DFT results

Calculations on Ni-doped antipolar orthorhombic Pbca ZrO2 with 9.38% Ni on the cation sites and 4.69% charge-compensating O vacancies on the O sites (stress-free, one quasi-random Zr29Ni3O61 cell) with r2SCAN+rVV10 (remark: not checked against measurements) yield a min(apc, bpc, cpc) of 5.052 Å, an intermediate pseudocubic lattice constant of 5.119 Å and a longest pseudocubic lattice constant of 5.189 Å.
With PBEsol, we obtain for Si-doped monoclinic HfO2 (P21/c) with 6.25% of cation sites doped and uncompensated O vacancies on 1.56% of O sites (stress-free, one quasi-random Hf30Si2O63 cell) (remark: not checked against measurements) a min(apc, bpc, cpc) of 5.094 Å, an intermediate pseudocubic lattice constant of 5.100 Å and a longest pseudocubic lattice constant of 5.307 Å.
Calculations on monoclinic (P21/c) HfO2 with Gd on 12.5% of the cation sites, Ce on 6.25% of the cation sites and compensating vacancies on 3.12% of the O sites (stress-free, one quasi-random Hf26Gd4Ce2O62 cell) with r2SCAN (remark: not checked against measurements) yield a min(apc, bpc, cpc) of 5.210 Å, an intermediate pseudocubic lattice constant of 5.215 Å and a longest pseudocubic lattice constant of 5.382 Å.
With PBEsol, we obtain for P21/c HfO2 with N substituting on 3.12% of anion sites, charge-balanced by O vacancies at 1.56% site concentration (clamped to the polar phase's (111) plane at -2% biaxial strain, in its own lowest orientation, Hf32O61N2 cell) (remark: not checked against measurements; the monoclinic phase is strongly distorted) a min(apc, bpc, cpc) of 5.029 Å, an intermediate pseudocubic lattice constant of 5.136 Å and a longest pseudocubic lattice constant of 5.328 Å.
With r2SCAN+rVV10, we obtain for polar orthorhombic (Pca21) HfO2 (clamped to the polar phase's (001) plane at +2% biaxial strain, in its own lowest orientation) (remark: not checked against measurements) a min(apc, bpc, cpc) of 4.958 Å, an intermediate pseudocubic lattice constant of 5.119 Å and a longest pseudocubic lattice constant of 5.336 Å.
Calculations on germanium-doped Hf0.5Zr0.5O2, antipolar orthorhombic phase (Pbca), dopant concentration 6.25% of cation sites (stress-free, one quasi-random Hf15Zr15Ge2O64 cell) with r2SCAN+rVV10 (remark: not checked against measurements) yield a min(apc, bpc, cpc) of 5.005 Å, an intermediate pseudocubic lattice constant of 5.051 Å and a longest pseudocubic lattice constant of 5.209 Å.
Calculations on Ce-doped tetragonal Hf0.5Zr0.5O2 (P42/nmc) with 12.5% of the cation sites substituted (clamped to the polar phase's (001) plane at -2% biaxial strain, in its own lowest orientation, one quasi-random Hf14Zr14Ce4O64 cell) with r2SCAN+rVV10 (remark: not checked against measurements) yield a min(apc, bpc, cpc) of 4.991 Å, an intermediate pseudocubic lattice constant of 5.183 Å and a longest pseudocubic lattice constant of 5.241 Å.
With PBEsol, we obtain for the P42/nmc tetragonal modification of ZrO2 (clamped to the polar phase's (001) plane at 0% biaxial strain, in its own lowest orientation) (remark: not checked against measurements) a min(apc, bpc, cpc) of 5.051 Å, an intermediate pseudocubic lattice constant of 5.064 Å and a longest pseudocubic lattice constant of 5.257 Å.
With LDA, we obtain for HfO2:Sr (Pca2₁, 3.12% cation-site substitution, 1.56% of O sites vacant for charge balance) (clamped to the polar phase's (111) plane at +2% biaxial strain, in its own lowest orientation, one quasi-random Hf31SrO63 cell) (remark: not checked against measurements) a min(apc, bpc, cpc) of 5.024 Å, an intermediate pseudocubic lattice constant of 5.052 Å and a longest pseudocubic lattice constant of 5.235 Å.
With PBEsol, we obtain for Al,Ga-codoped t-Hf0.5Zr0.5O2 (P42/nmc) with 3.12% Al and 3.12% Ga on the cation sublattice and 1.56% of O sites vacant for charge compensation (stress-free, one quasi-random Hf15Zr15AlGaO63 cell) (remark: not checked against measurements; the tetragonal cell has distorted in this method) a min(apc, bpc, cpc) of 5.053 Å, an intermediate pseudocubic lattice constant of 5.056 Å and a longest pseudocubic lattice constant of 5.162 Å.
Calculations on tetragonal (P42/nmc) Hf0.5Zr0.5O2 with Cd on 9.38% of the cation sites and compensating vacancies on 4.69% of the O sites (stress-free, one quasi-random Zr15Hf14Cd3O61 cell) with HSE06 (remark: not checked against measurements; the tetragonal cell is distorted, and is tetragonal only on average) yield a min(apc, bpc, cpc) of 5.104 Å, an intermediate pseudocubic lattice constant of 5.114 Å and a longest pseudocubic lattice constant of 5.134 Å.
Calculations on tin-doped HfO2, antipolar orthorhombic phase (Pbca), dopant concentration 12.5% of cation sites (stress-free, one quasi-random Hf28Sn4O64 cell) with PBEsol (remark: not checked against measurements) yield a min(apc, bpc, cpc) of 4.994 Å, an intermediate pseudocubic lattice constant of 5.049 Å and a longest pseudocubic lattice constant of 5.216 Å.
Calculations on tetragonal HfO2 in P42/nmc with La at 6.25% of the cation sites, compensating O vacancies at 1.56% and non-compensating O vacancies at 1.56% of the O sites (stress-free, one quasi-random Hf30La2O62 cell) with PBEsol (remark: not checked against measurements; the tetragonal cell is distorted, and is tetragonal only on average) yield a min(apc, bpc, cpc) of 5.105 Å, an intermediate pseudocubic lattice constant of 5.108 Å and a longest pseudocubic lattice constant of 5.142 Å.
Calculations on Hf0.5Zr0.5O2:Nb,N (antipolar Pbca, Nb = 12.5% of cations, N = 6.25% of anions) (stress-free, one quasi-random Hf14Zr14Nb4O60N4 cell) with PBEsol (remark: not checked against measurements) yield a min(apc, bpc, cpc) of 4.986 Å, an intermediate pseudocubic lattice constant of 5.051 Å and a longest pseudocubic lattice constant of 5.219 Å.
Calculations on Ce-doped tetragonal HfO2 (P42/nmc) with 6.25% of the cation sites substituted (clamped to the polar phase's (111) plane at +1% biaxial strain, in its own lowest orientation, one quasi-random Hf30Ce2O64 cell) with r2SCAN (remark: not checked against measurements; the tetragonal cell is distorted, and is tetragonal only on average) yield a min(apc, bpc, cpc) of 5.105 Å, an intermediate pseudocubic lattice constant of 5.129 Å and a longest pseudocubic lattice constant of 5.254 Å.
With PBEsol, we obtain for monoclinic (P21/c) ZrO2 with La on 6.25% of the cation sites, Ga on 6.25% of the cation sites and compensating vacancies on 3.12% of the O sites (stress-free, one quasi-random Zr28La2Ga2O62 cell) (remark: not checked against measurements) a min(apc, bpc, cpc) of 5.148 Å, an intermediate pseudocubic lattice constant of 5.206 Å and a longest pseudocubic lattice constant of 5.313 Å.